Relaxed structures from a DFT study of Cl on C's site at the Si core of the basal 90° Shockley partial in SiC (P63mc)

They can include metastable forms and reference structures, such as a clean host or a free molecule. Learned potentials proposed many of the starting structures, and made any amorphous part.

The defect in the dipole's cell (C447ClSi448, charge -1), relaxed in r2SCAN:
896
Lattice="19.5527 -20.1928 -1.5565 17.7566 20.1928 1.5522 0 0 12.3107" pbc="T T T"
Si 8.977 -2.387 -0.185
Si 30.218 -7.212 -0.061
C 8.892 -5.507 -0.063
Si 30.658 -2.086 -0.128
C 17.592 -17.963 -0.013
Si 19.38 -17.341 -0.009
C 19.459 -15.448 -0.011
Si 15.938 -14.798 -0.012
Si 21.247 -14.822 -0.012
C 15.967 -12.907 -0.012
C 21.283 -12.92 -0.013
Si 14.203 -12.28 -0.012
Si 19.512 -12.288 -0.012
Si 24.854 -12.306 -0.02
C 14.201 -10.406 -0.013
C 19.516 -10.397 -0.011
C 24.863 -10.398 -0.014
Si 12.426 -9.795 -0.014
Si 17.739 -9.768 -0.011
Si 23.083 -9.754 -0.013
Si 28.428 -9.768 -0.007
C 12.408 -7.921 -0.019
C 17.712 -7.876 -0.01
C 28.431 -7.869 0.026
C 23.067 -7.846 -0.01
Si 8.883 -7.356 -0.035
Si 14.166 -7.287 -0.012
Si 19.481 -7.243 -0.009
Si 24.859 -7.202 -0.019
C 14.123 -5.41 -0.009
C 19.419 -5.353 -0.006
C 24.792 -5.288 0.001
C 30.338 -5.298 0.037
Si 10.645 -4.89 -0.02
Si 5.418 -4.813 -0.022
Si 15.866 -4.751 -0.006
Si 21.181 -4.708 -0.006
Si 32.133 -4.698 -0.002
Si 26.568 -4.602 0.025
C 10.654 -3.059 -0.01
C 5.505 -2.927 -0.019
C 15.763 -2.859 0.001
C 21.052 -2.809 -0.005
C 32.36 -2.805 0.013
Si 13.981 -2.256 0.003
Si 3.808 -2.238 0.01
Si 19.239 -2.197 -0.003
C 13.776 -0.368 0.027
C 19.03 -0.311 0.001
C 36.042 -0.302 -0.003
Si 24.508 -2.105 0.066
C 4.069 -0.345 0.071
Si 5.941 0.245 0.121
Si 11.985 0.229 0.07
C 26.371 -2.66 0.159
Si 27.121 0.547 0.375
Si 9.405 0.205 1.201
C 8.08 -3.03 1.363
C 29.506 -2.743 1.437
Si 25.042 0.543 1.413
C 8.966 2.094 1.412
C 20.242 -17.978 1.533
C 22.123 -15.465 1.529
C 16.807 -15.433 1.526
Si 18.585 -14.809 1.526
Si 23.922 -14.848 1.521
C 13.322 -12.887 1.527
C 18.621 -12.913 1.526
C 23.953 -12.938 1.521
Si 16.854 -12.285 1.526
Si 22.179 -12.293 1.525
C 11.546 -10.415 1.526
C 16.855 -10.401 1.526
C 22.187 -10.393 1.527
C 27.534 -10.423 1.528
Si 9.771 -9.811 1.523
Si 15.08 -9.781 1.527
Si 20.405 -9.763 1.528
Si 25.761 -9.751 1.524
C 9.764 -7.946 1.511
C 15.056 -7.898 1.525
C 20.381 -7.864 1.53
C 25.756 -7.827 1.53
Si 11.527 -7.329 1.525
Si 16.817 -7.26 1.529
Si 22.159 -7.228 1.528
Si 27.549 -7.186 1.529
C 6.264 -5.458 1.515
C 11.507 -5.468 1.528
C 16.761 -5.374 1.532
C 22.094 -5.333 1.535
C 27.557 -5.245 1.529
Si 8.034 -4.879 1.457
Si 13.237 -4.79 1.529
Si 18.513 -4.728 1.533
Si 23.865 -4.68 1.54
Si 29.411 -4.638 1.51
C 2.915 -2.872 1.543
C 13.162 -2.899 1.541
C 18.392 -2.834 1.537
Si 6.384 -2.358 1.525
Si 11.394 -2.312 1.525
Si 16.594 -2.218 1.543
C 21.652 -0.289 1.541
C 33.399 -0.279 1.506
Si 19.863 0.331 1.547
Si 35.191 0.337 1.528
Si 29.944 0.383 1.508
C 19.704 2.224 1.545
Si 5.187 2.799 1.544
Si 10.748 2.758 1.514
Si 16.141 2.822 1.546
Si 21.447 2.872 1.545
Si 31.859 2.889 1.54
C 5.25 4.698 1.535
C 10.685 4.658 1.53
C 16.061 4.711 1.543
C 21.383 4.755 1.548
C 31.919 4.777 1.541
Si 7.057 5.31 1.508
Si 12.465 5.316 1.539
Si 17.829 5.357 1.543
Si 28.42 5.454 1.548
C 7.076 7.228 1.527
C 12.442 7.222 1.54
C 17.795 7.25 1.543
C 23.112 7.288 1.549
C 28.421 7.319 1.542
Si 10.653 7.856 1.538
Si 16.01 7.869 1.542
Si 21.336 7.89 1.545
Si 26.647 7.913 1.548
C 10.658 9.764 1.543
C 16.01 9.761 1.543
C 21.328 9.766 1.542
C 26.642 9.774 1.538
Si 14.23 10.398 1.542
Si 19.558 10.397 1.543
Si 24.866 10.382 1.54
C 24.867 12.249 1.534
C 14.265 12.302 1.548
C 19.578 12.286 1.544
Si 16.048 12.926 1.548
Si 21.352 12.898 1.541
C 21.401 14.78 1.542
Si 17.913 15.448 1.55
C 23.694 -2.783 1.575
Si 21.884 -2.174 1.552
Si 33.206 -2.178 1.551
Si 27.671 -2.079 1.574
C 11.152 -0.423 1.591
C 1.366 -0.316 1.552
C 16.375 -0.332 1.56
Si 3.167 0.304 1.568
Si 14.557 0.284 1.583
C 3.362 2.196 1.551
C 14.372 2.176 1.55
C 30.081 2.284 1.551
C 24.89 2.398 1.551
Si 26.648 2.991 1.603
C 26.656 4.847 1.574
Si 23.134 5.411 1.555
C 16.121 14.821 1.551
C 18.05 17.344 1.559
Si 16.309 17.992 1.56
C 28.158 -0.229 1.706
C 6.754 -0.523 1.757
C 8.284 -0.529 2.472
Si 8.813 -2.359 2.905
Si 8.883 -7.343 3.045
C 8.881 -5.483 3.019
Si 10.618 -4.834 3.049
Si 24.669 -2.118 3.046
Si 30.438 -2.116 3.033
C 24.386 -0.233 3.006
C 30.833 -0.249 3.007
Si 32.579 0.357 3.048
Si 7.943 2.721 2.971
C 7.954 4.641 3.026
C 17.581 -17.964 3.065
Si 19.373 -17.341 3.068
C 19.454 -15.448 3.066
Si 15.948 -14.786 3.066
Si 21.243 -14.821 3.065
C 15.974 -12.901 3.066
C 21.281 -12.92 3.064
Si 14.205 -12.282 3.068
Si 19.51 -12.288 3.066
Si 24.855 -12.308 3.058
C 14.203 -10.409 3.066
C 19.516 -10.397 3.067
C 24.864 -10.396 3.064
Si 12.429 -9.8 3.064
Si 17.737 -9.77 3.067
Si 23.083 -9.753 3.065
Si 28.431 -9.755 3.061
C 12.414 -7.931 3.059
C 17.711 -7.877 3.068
C 23.07 -7.842 3.068
C 28.442 -7.822 3.073
Si 14.168 -7.288 3.063
Si 19.48 -7.244 3.069
Si 24.857 -7.194 3.066
Si 30.242 -7.203 3.062
C 14.125 -5.411 3.064
C 19.418 -5.355 3.073
C 24.826 -5.28 3.068
C 30.271 -5.279 3.079
Si 5.42 -4.819 3.064
Si 15.864 -4.749 3.071
Si 21.181 -4.71 3.074
Si 32.104 -4.702 3.068
Si 26.628 -4.614 3.069
C 5.514 -2.942 3.072
C 10.577 -2.94 3.055
C 15.756 -2.856 3.078
C 21.041 -2.817 3.084
C 32.216 -2.803 3.07
C 26.58 -2.68 3.07
Si 3.806 -2.248 3.08
Si 13.97 -2.249 3.085
Si 19.235 -2.2 3.081
C 13.688 -0.368 3.14
C 3.988 -0.349 3.109
C 19.02 -0.315 3.078
C 36.029 -0.301 3.079
Si 5.776 0.242 3.145
Si 0.524 0.322 3.095
Si 17.227 0.311 3.088
Si 22.53 0.362 3.054
C 6.074 2.132 3.066
C 11.656 2.119 3.085
C 17.056 2.204 3.083
C 22.338 2.25 3.083
C 32.713 2.254 3.074
C 27.519 2.373 3.146
Si 2.495 2.833 3.092
Si 13.444 2.783 3.089
Si 18.809 2.846 3.081
Si 24.055 2.934 3.104
Si 34.489 2.869 3.075
Si 29.274 2.99 3.089
C 13.372 4.68 3.08
C 18.731 4.732 3.082
C 24.02 4.805 3.102
C 29.295 4.845 3.082
Si 9.757 5.281 3.065
Si 15.15 5.336 3.082
Si 20.489 5.377 3.084
Si 25.775 5.444 3.108
Si 31.067 5.43 3.081
C 9.756 7.205 3.075
C 15.12 7.236 3.081
C 20.458 7.264 3.083
C 25.765 7.31 3.091
Si 7.975 7.861 3.072
Si 13.33 7.861 3.081
Si 18.678 7.879 3.082
Si 23.989 7.905 3.087
Si 29.307 7.914 3.082
C 13.335 9.761 3.083
C 18.674 9.764 3.082
C 23.983 9.77 3.08
Si 11.555 10.423 3.083
Si 16.899 10.398 3.082
Si 22.211 10.391 3.08
C 11.576 12.328 3.083
C 16.929 12.294 3.085
C 22.221 12.27 3.079
Si 13.368 12.94 3.084
Si 18.707 12.917 3.084
Si 23.993 12.867 3.073
C 13.448 14.839 3.094
C 18.772 14.806 3.087
Si 20.554 15.427 3.085
Si 15.252 15.46 3.094
C 15.404 17.361 3.107
Si 18.941 17.979 3.098
Si 11.814 0.219 3.186
Si 27.877 0.558 3.434
Si 8.344 0.214 4.293
C 8.067 -3.009 4.496
Si 29.977 0.526 4.469
C 8.797 2.081 4.502
C 20.24 -17.976 4.605
C 22.122 -15.463 4.602
C 16.805 -15.436 4.606
Si 18.585 -14.81 4.606
Si 23.921 -14.846 4.596
C 13.319 -12.894 4.606
C 18.621 -12.914 4.605
C 23.951 -12.936 4.596
Si 16.854 -12.284 4.606
Si 22.178 -12.293 4.602
C 11.547 -10.415 4.603
C 16.855 -10.401 4.606
C 22.187 -10.392 4.604
C 27.537 -10.406 4.599
Si 9.771 -9.812 4.598
Si 15.08 -9.779 4.605
Si 20.406 -9.761 4.605
Si 25.76 -9.747 4.603
C 9.764 -7.949 4.583
C 15.055 -7.895 4.604
C 20.385 -7.859 4.607
C 25.758 -7.823 4.608
Si 11.526 -7.327 4.589
Si 16.816 -7.26 4.606
Si 22.165 -7.221 4.607
Si 27.55 -7.172 4.613
C 6.265 -5.464 4.596
C 11.505 -5.462 4.582
C 16.758 -5.375 4.609
C 22.115 -5.321 4.609
C 27.536 -5.238 4.625
Si 8.026 -4.87 4.556
Si 13.243 -4.801 4.603
Si 18.51 -4.729 4.61
Si 23.9 -4.666 4.608
Si 29.351 -4.608 4.609
C 2.922 -2.867 4.62
C 13.177 -2.921 4.613
C 18.383 -2.837 4.614
C 23.798 -2.761 4.601
C 29.355 -2.629 4.606
Si 11.413 -2.366 4.625
Si 6.388 -2.299 4.608
Si 16.591 -2.219 4.617
Si 21.929 -2.173 4.604
Si 33.15 -2.179 4.606
C 1.383 -0.316 4.64
C 16.386 -0.333 4.624
C 21.671 -0.291 4.582
C 33.377 -0.282 4.605
Si 14.582 0.286 4.64
Si 19.871 0.328 4.603
Si 35.176 0.336 4.616
Si 25.108 0.388 4.601
C 3.376 2.19 4.634
C 14.387 2.179 4.623
C 19.705 2.222 4.617
C 24.947 2.287 4.632
C 30.137 2.382 4.62
Si 10.68 2.686 4.598
Si 5.207 2.784 4.627
Si 16.148 2.826 4.621
Si 21.447 2.867 4.618
Si 31.89 2.93 4.617
C 10.652 4.618 4.61
C 5.257 4.687 4.615
C 16.064 4.714 4.62
C 21.383 4.753 4.621
C 26.656 4.83 4.649
C 31.938 4.804 4.618
Si 7.064 5.296 4.588
Si 12.447 5.298 4.616
Si 17.83 5.359 4.62
Si 23.131 5.419 4.628
Si 28.421 5.441 4.631
C 7.077 7.219 4.606
C 12.433 7.215 4.617
C 17.795 7.252 4.62
C 23.109 7.292 4.624
C 28.422 7.311 4.623
Si 10.649 7.858 4.614
Si 16.01 7.871 4.619
Si 21.335 7.892 4.622
Si 26.648 7.911 4.626
C 10.655 9.771 4.619
C 16.009 9.763 4.621
C 21.328 9.767 4.62
C 26.642 9.771 4.616
Si 14.229 10.404 4.62
Si 19.558 10.396 4.62
Si 24.868 10.384 4.617
C 14.262 12.306 4.624
C 19.579 12.284 4.621
C 24.869 12.253 4.611
Si 16.048 12.926 4.624
Si 21.352 12.897 4.619
C 16.121 14.82 4.63
C 21.402 14.777 4.62
Si 17.913 15.449 4.629
C 18.045 17.348 4.639
Si 16.298 17.992 4.639
Si 27.388 -2.066 4.674
C 6.602 -0.403 4.687
Si 3.196 0.299 4.666
Si 26.662 2.968 4.676
C 11.021 -0.537 4.835
C 26.887 -0.23 4.798
C 9.482 -0.556 5.514
Si 8.978 -2.388 5.971
C 17.591 -17.962 6.14
Si 19.38 -17.34 6.145
C 19.458 -15.448 6.144
Si 15.938 -14.798 6.144
Si 21.246 -14.822 6.143
C 15.967 -12.907 6.144
C 21.283 -12.92 6.142
Si 14.202 -12.28 6.143
Si 19.511 -12.288 6.143
Si 24.853 -12.306 6.134
C 14.2 -10.406 6.143
C 19.516 -10.396 6.143
C 24.862 -10.395 6.14
Si 12.426 -9.795 6.141
Si 17.738 -9.768 6.144
Si 23.082 -9.752 6.143
Si 28.431 -9.756 6.141
C 12.407 -7.921 6.136
C 17.712 -7.876 6.145
C 23.069 -7.841 6.146
C 28.442 -7.824 6.146
Si 8.883 -7.356 6.12
Si 14.165 -7.287 6.143
Si 19.481 -7.243 6.146
Si 24.856 -7.193 6.15
C 8.892 -5.507 6.092
C 14.122 -5.41 6.146
C 19.42 -5.353 6.146
C 30.269 -5.278 6.139
Si 10.644 -4.89 6.136
Si 5.419 -4.813 6.133
Si 15.864 -4.751 6.149
Si 21.184 -4.708 6.144
Si 32.099 -4.694 6.147
C 10.654 -3.059 6.146
C 5.508 -2.928 6.136
C 21.048 -2.812 6.134
C 32.198 -2.785 6.141
Si 19.238 -2.199 6.145
C 19.029 -0.313 6.15
C 24.218 -0.255 6.105
C 36.037 -0.302 6.144
C 30.656 -0.218 6.085
Si 22.47 0.353 6.129
Si 32.512 0.368 6.126
C 11.683 2.12 6.141
Si 7.954 2.724 6.09
C 7.958 4.643 6.125
Si 9.757 5.285 6.144
Si 7.976 7.867 6.146
Si 30.242 -7.203 6.151
C 24.824 -5.278 6.155
Si 26.626 -4.613 6.193
C 15.759 -2.86 6.157
Si 13.979 -2.256 6.159
Si 3.811 -2.238 6.164
Si 24.629 -2.113 6.168
Si 30.401 -2.112 6.16
C 13.774 -0.368 6.182
C 4.071 -0.345 6.226
Si 11.984 0.229 6.225
Si 0.519 0.324 6.164
Si 17.221 0.311 6.164
C 6.104 2.141 6.183
C 17.053 2.204 6.162
C 22.331 2.249 6.152
C 32.702 2.255 6.156
C 27.504 2.351 6.232
Si 2.492 2.836 6.166
Si 13.457 2.796 6.153
Si 18.808 2.843 6.157
Si 24.053 2.936 6.154
Si 29.263 2.938 6.177
Si 34.485 2.866 6.158
C 13.376 4.687 6.155
C 18.73 4.73 6.158
C 24.018 4.805 6.158
C 29.288 4.814 6.168
Si 15.152 5.34 6.156
Si 20.489 5.376 6.159
Si 25.775 5.44 6.18
Si 31.059 5.419 6.159
C 9.756 7.209 6.151
C 15.12 7.24 6.158
C 20.458 7.263 6.16
C 25.765 7.308 6.167
Si 13.329 7.862 6.155
Si 18.678 7.879 6.159
Si 23.99 7.904 6.162
Si 29.307 7.915 6.159
C 13.333 9.763 6.157
C 18.674 9.764 6.159
C 23.984 9.77 6.156
Si 11.553 10.421 6.158
Si 16.899 10.397 6.16
Si 22.211 10.39 6.158
C 11.576 12.338 6.162
C 16.93 12.293 6.161
C 22.222 12.268 6.157
Si 13.374 12.946 6.163
Si 18.708 12.916 6.16
Si 23.994 12.864 6.152
C 13.434 14.847 6.165
C 18.775 14.805 6.163
Si 20.556 15.429 6.162
Si 15.243 15.462 6.164
C 15.364 17.364 6.167
Si 18.949 17.979 6.173
C 26.573 -2.68 6.255
Si 5.942 0.245 6.277
Si 27.163 0.532 6.537
Si 9.405 0.205 7.357
C 8.08 -3.03 7.519
Si 8.034 -4.879 7.612
Si 33.212 -2.178 7.65
Si 25.054 0.539 7.566
C 8.966 2.094 7.568
C 20.244 -17.978 7.687
C 22.123 -15.464 7.683
C 16.81 -15.43 7.682
Si 18.588 -14.807 7.682
Si 23.923 -14.848 7.676
C 13.322 -12.887 7.683
C 18.622 -12.912 7.682
C 23.953 -12.938 7.675
Si 16.855 -12.284 7.682
Si 22.179 -12.293 7.68
C 11.546 -10.415 7.681
C 16.856 -10.401 7.682
C 22.187 -10.393 7.681
C 27.534 -10.423 7.671
Si 9.77 -9.811 7.678
Si 15.08 -9.781 7.682
Si 20.405 -9.762 7.683
Si 25.761 -9.751 7.681
C 9.763 -7.946 7.666
C 15.056 -7.897 7.681
C 20.381 -7.863 7.684
C 25.756 -7.827 7.684
Si 11.527 -7.329 7.681
Si 16.817 -7.26 7.684
Si 22.16 -7.227 7.686
Si 27.55 -7.187 7.695
C 6.264 -5.458 7.67
C 11.507 -5.468 7.684
C 16.761 -5.374 7.686
C 22.096 -5.332 7.684
C 27.558 -5.246 7.721
Si 13.237 -4.79 7.685
Si 18.513 -4.728 7.686
Si 23.867 -4.68 7.685
Si 29.413 -4.637 7.712
C 2.915 -2.872 7.693
C 13.162 -2.899 7.697
C 18.392 -2.834 7.688
C 23.7 -2.782 7.658
Si 6.384 -2.358 7.681
Si 11.394 -2.312 7.681
Si 16.594 -2.218 7.696
Si 21.887 -2.174 7.672
C 11.152 -0.423 7.747
C 1.366 -0.316 7.702
C 16.375 -0.332 7.713
C 21.654 -0.289 7.677
C 33.394 -0.278 7.652
Si 3.167 0.304 7.721
Si 14.557 0.284 7.738
Si 19.864 0.331 7.69
Si 35.188 0.338 7.676
Si 29.939 0.387 7.689
C 3.362 2.195 7.705
C 14.372 2.177 7.705
C 19.705 2.223 7.695
C 30.08 2.287 7.717
C 24.895 2.393 7.71
Si 5.187 2.799 7.698
Si 10.748 2.758 7.67
Si 16.141 2.823 7.7
Si 21.447 2.871 7.691
Si 31.858 2.891 7.7
C 5.25 4.697 7.689
C 10.685 4.659 7.685
C 16.06 4.712 7.697
C 21.383 4.755 7.698
C 26.656 4.846 7.729
C 31.919 4.778 7.699
Si 7.057 5.309 7.662
Si 12.465 5.318 7.694
Si 17.829 5.357 7.697
Si 23.134 5.411 7.702
Si 28.42 5.453 7.703
C 7.074 7.226 7.678
C 12.441 7.225 7.695
C 17.795 7.251 7.698
C 23.112 7.288 7.7
C 28.421 7.318 7.697
Si 10.651 7.858 7.692
Si 16.009 7.87 7.698
Si 21.336 7.89 7.698
Si 26.647 7.913 7.702
C 10.656 9.771 7.695
C 16.009 9.762 7.698
C 21.329 9.766 7.697
C 26.642 9.774 7.693
Si 14.229 10.401 7.698
Si 19.558 10.396 7.698
Si 24.867 10.382 7.695
C 24.868 12.249 7.69
C 14.262 12.303 7.698
C 19.58 12.285 7.699
Si 16.048 12.925 7.698
Si 21.353 12.898 7.696
C 16.122 14.818 7.696
C 21.403 14.779 7.697
Si 17.913 15.447 7.699
C 18.047 17.344 7.7
Si 16.304 17.992 7.693
C 29.51 -2.743 7.785
Si 27.672 -2.081 7.797
Si 26.651 2.989 7.761
C 6.754 -0.523 7.913
C 28.16 -0.232 7.906
C 8.283 -0.529 8.628
Si 8.813 -2.358 9.061
Si 7.943 2.721 9.126
C 17.591 -17.961 9.22
Si 19.379 -17.339 9.224
C 19.457 -15.446 9.222
Si 15.949 -14.784 9.222
Si 21.245 -14.82 9.221
C 15.974 -12.899 9.222
C 21.282 -12.919 9.219
Si 14.205 -12.282 9.223
Si 19.511 -12.288 9.221
Si 24.856 -12.308 9.213
C 14.203 -10.408 9.222
C 19.516 -10.397 9.222
C 24.864 -10.399 9.218
Si 12.429 -9.799 9.219
Si 17.738 -9.769 9.222
Si 23.084 -9.755 9.221
Si 28.428 -9.768 9.21
C 12.414 -7.931 9.214
C 17.711 -7.877 9.223
C 28.431 -7.87 9.195
C 23.067 -7.846 9.223
Si 8.883 -7.343 9.2
Si 14.168 -7.288 9.218
Si 19.48 -7.244 9.224
Si 24.86 -7.203 9.235
C 8.881 -5.483 9.175
C 14.126 -5.41 9.219
C 19.417 -5.354 9.225
C 24.797 -5.29 9.224
C 30.341 -5.295 9.183
Si 5.418 -4.819 9.219
Si 10.618 -4.834 9.204
Si 15.865 -4.749 9.226
Si 21.18 -4.709 9.224
Si 32.142 -4.703 9.215
Si 26.574 -4.605 9.239
C 5.511 -2.941 9.227
C 10.577 -2.94 9.211
C 15.759 -2.856 9.233
C 21.047 -2.814 9.222
C 32.393 -2.823 9.19
C 26.387 -2.66 9.172
Si 3.803 -2.248 9.234
Si 13.971 -2.249 9.24
Si 19.237 -2.199 9.228
Si 24.553 -2.108 9.153
C 19.021 -0.313 9.226
C 36.033 -0.3 9.225
C 24.331 -0.217 9.152
C 30.863 -0.217 9.178
Si 0.527 0.322 9.246
Si 17.227 0.312 9.24
Si 22.5 0.372 9.197
Si 32.606 0.375 9.209
C 6.073 2.132 9.221
C 11.657 2.119 9.241
C 17.055 2.204 9.236
C 22.324 2.258 9.234
C 32.725 2.264 9.232
Si 2.496 2.833 9.247
Si 13.445 2.783 9.244
Si 18.808 2.846 9.233
Si 34.498 2.874 9.232
Si 24.038 2.95 9.248
Si 29.268 2.994 9.25
C 7.954 4.641 9.18
C 13.372 4.68 9.235
C 18.731 4.732 9.235
C 29.293 4.848 9.238
Si 9.757 5.281 9.219
Si 15.151 5.336 9.237
Si 20.489 5.378 9.236
Si 31.066 5.431 9.237
C 9.756 7.205 9.229
C 15.12 7.236 9.237
C 20.459 7.265 9.237
C 25.764 7.312 9.245
Si 7.975 7.861 9.22
Si 13.33 7.861 9.237
Si 18.679 7.879 9.236
Si 23.988 7.905 9.24
Si 29.306 7.914 9.237
C 13.335 9.761 9.237
C 18.674 9.765 9.236
C 23.982 9.77 9.234
Si 11.554 10.423 9.234
Si 16.899 10.398 9.237
Si 22.211 10.391 9.236
C 11.576 12.329 9.242
C 16.929 12.294 9.237
C 22.221 12.27 9.235
Si 13.368 12.94 9.237
Si 18.706 12.917 9.237
Si 23.993 12.867 9.228
C 13.449 14.838 9.228
C 18.772 14.806 9.239
Si 20.554 15.427 9.238
Si 15.253 15.46 9.232
C 15.408 17.361 9.219
Si 18.942 17.979 9.244
Si 30.218 -7.21 9.275
Si 30.709 -2.091 9.31
C 13.689 -0.368 9.295
C 3.986 -0.349 9.264
Si 5.775 0.242 9.3
Si 11.814 0.219 9.342
C 27.512 2.376 9.309
C 24.014 4.815 9.251
Si 25.772 5.447 9.261
Si 27.851 0.559 9.614
Si 8.344 0.214 10.448
Si 29.979 0.538 10.635
C 9.764 -7.949 10.739
Si 11.526 -7.326 10.744
C 11.505 -5.462 10.737
Si 8.025 -4.87 10.711
C 8.065 -3.009 10.651
C 21.652 -0.284 10.737
C 8.796 2.081 10.657
Si 7.064 5.297 10.743
C 20.243 -17.976 10.762
C 22.123 -15.462 10.758
C 16.808 -15.433 10.76
Si 18.587 -14.809 10.762
Si 23.922 -14.846 10.751
C 13.318 -12.894 10.762
C 18.622 -12.913 10.761
C 23.953 -12.937 10.752
Si 16.855 -12.284 10.761
Si 22.179 -12.293 10.757
C 11.547 -10.415 10.758
C 16.855 -10.4 10.762
C 22.187 -10.395 10.76
C 27.537 -10.415 10.754
Si 9.771 -9.812 10.754
Si 15.08 -9.779 10.76
Si 20.406 -9.762 10.761
Si 25.761 -9.742 10.758
C 15.056 -7.895 10.759
C 20.382 -7.862 10.762
C 25.768 -7.834 10.763
Si 16.817 -7.259 10.762
Si 22.162 -7.225 10.763
Si 27.625 -7.164 10.768
C 6.264 -5.464 10.752
C 16.76 -5.374 10.764
C 22.1 -5.325 10.764
Si 29.343 -5.324 10.766
C 27.452 -5.215 10.784
Si 13.244 -4.801 10.758
Si 18.512 -4.728 10.765
Si 23.876 -4.671 10.764
C 2.917 -2.866 10.775
C 13.178 -2.921 10.768
C 18.392 -2.834 10.769
C 23.748 -2.756 10.758
Si 11.414 -2.366 10.781
Si 6.386 -2.299 10.763
Cl 28.729 -2.328 10.776
Si 16.596 -2.218 10.772
Si 21.9 -2.167 10.76
Si 33.244 -2.184 10.76
Si 26.746 -1.947 10.835
C 6.601 -0.403 10.842
C 1.381 -0.316 10.795
C 16.389 -0.332 10.779
C 33.409 -0.281 10.759
Si 3.195 0.299 10.821
Si 14.583 0.286 10.795
Si 19.859 0.332 10.758
Si 35.195 0.338 10.771
Si 24.998 0.46 10.753
C 3.376 2.19 10.789
C 14.388 2.179 10.778
C 19.698 2.224 10.772
C 24.906 2.333 10.786
C 30.137 2.39 10.777
Si 10.68 2.686 10.753
Si 5.207 2.785 10.782
Si 16.149 2.825 10.776
Si 21.437 2.874 10.773
Si 31.893 2.933 10.774
Si 26.644 2.976 10.829
C 10.652 4.618 10.765
C 5.258 4.688 10.77
C 16.065 4.713 10.774
C 21.38 4.757 10.776
C 26.649 4.836 10.804
C 31.938 4.806 10.774
Si 12.448 5.296 10.771
Si 17.832 5.358 10.775
Si 23.127 5.424 10.782
Si 28.417 5.444 10.786
C 7.079 7.22 10.758
C 12.435 7.211 10.772
C 17.797 7.251 10.775
C 23.108 7.296 10.779
C 28.42 7.313 10.778
Si 10.651 7.856 10.769
Si 16.011 7.87 10.775
Si 21.334 7.893 10.777
Si 26.647 7.912 10.781
C 10.658 9.764 10.771
C 16.011 9.762 10.775
C 21.327 9.768 10.775
C 26.641 9.772 10.771
Si 14.23 10.4 10.775
Si 19.556 10.397 10.776
Si 24.867 10.384 10.772
C 14.265 12.305 10.775
C 19.577 12.286 10.776
C 24.868 12.253 10.767
Si 16.048 12.927 10.775
Si 21.351 12.897 10.775
C 16.121 14.822 10.776
C 21.4 14.778 10.776
Si 17.913 15.449 10.779
C 18.049 17.348 10.782
Si 16.307 17.992 10.774
C 26.732 -0.13 10.94
C 11.022 -0.537 10.99
C 9.483 -0.556 11.668
C 30.713 -0.199 12.232
Si 7.954 2.725 12.245
C 24.168 -0.238 12.273
Si 0.522 0.324 12.323
Si 17.221 0.312 12.323
Si 22.435 0.365 12.295
Si 32.544 0.377 12.278
C 6.103 2.141 12.338
C 11.683 2.119 12.296
C 17.053 2.204 12.319
C 22.315 2.258 12.311
C 32.714 2.261 12.309
Si 2.494 2.836 12.322
Si 13.457 2.795 12.308
Si 18.807 2.844 12.316
Si 29.257 2.942 12.329
Si 34.494 2.87 12.312
Si 24.033 2.955 12.317
C 7.958 4.644 12.28
C 13.377 4.686 12.311
C 18.731 4.73 12.315
C 24.011 4.817 12.319
C 29.285 4.817 12.323
Si 9.758 5.285 12.299
Si 15.155 5.337 12.312
Si 20.49 5.377 12.317
Si 25.772 5.444 12.337
Si 31.058 5.42 12.314
C 9.758 7.207 12.307
C 15.124 7.235 12.313
C 20.459 7.264 12.316
C 25.764 7.311 12.323
Si 7.977 7.866 12.301
Si 13.334 7.854 12.31
Si 18.679 7.879 12.315
Si 23.988 7.905 12.319
Si 29.306 7.915 12.315
C 13.341 9.749 12.312
C 18.673 9.765 12.315
C 23.982 9.77 12.312
Si 11.562 10.404 12.313
Si 16.899 10.399 12.315
Si 22.21 10.39 12.313
C 11.612 12.296 12.318
C 16.927 12.296 12.316
C 22.221 12.269 12.312
Si 13.38 12.935 12.318
Si 18.705 12.918 12.316
Si 23.993 12.864 12.307
C 13.449 14.84 12.32
C 18.771 14.808 12.318
Si 20.553 15.429 12.318
Si 15.258 15.461 12.32
C 15.428 17.359 12.323
Si 18.942 17.98 12.329
C 27.494 2.356 12.378
